First-principles data

Compound; Space group; Method; net magnetic moment μ [μB/atom]
lithium boride (LiB4); I-42m, No. 121; DFT (r2SCAN); 0.00